Calculations on orthorhombic Zr₃GeO₈ in Pmmm, No. 47 with rigid-ion Morse (force field) yield a VRH shear modulus G of 110.9 GPa, a polycrystalline Young's modulus (Hill) of 292.4 GPa, an isotropic Poisson ratio (VRH) of 0.318, a longitudinal wave velocity of the polycrystalline aggregate of 8.729 km s⁻¹, a vt (polycrystal) of 4.509 km s⁻¹ and a Debye characteristic temperature from elastic data of 655.9 K.
Calculations on trigonal CrMo₂Hf₃N₆ in P3m1, No. 156 with SevenNet-l3i5 (machine-learned potential) (remark: not the ground state) yield a VRH shear modulus G of 103.2 GPa, a polycrystalline Young's modulus (Hill) of 270.4 GPa, an elastic constant C11 of 336.2 GPa, an elastic constant C12 of 146.5 GPa, an elastic constant C13 of 158.9 GPa and an elastic constant C33 of 619.1 GPa.
Calculations on tetragonal ordered InP₀.₅As₀.₅ in P-4m2, No. 115 with r2SCAN meta-GGA yield a VRH shear modulus G of 31.50 GPa, a polycrystalline Young's modulus (Hill) of 81.01 GPa, an elastic constant C11 of 112.2 GPa, an elastic constant C12 of 27.73 GPa and an elastic constant C13 of 49.26 GPa.
Calculations on cubic AuCo₃ in Pm-3m, No. 221 with PET-OMat-S (machine-learned potential) yield a VRH shear modulus G of 87.43 GPa, a polycrystalline Young's modulus (Hill) of 225.8 GPa, an elastic constant C11 of 257.0 GPa, an elastic constant C12 of 142.4 GPa, an elastic constant C44 of 116.1 GPa and an isotropic Poisson ratio (VRH) of 0.292.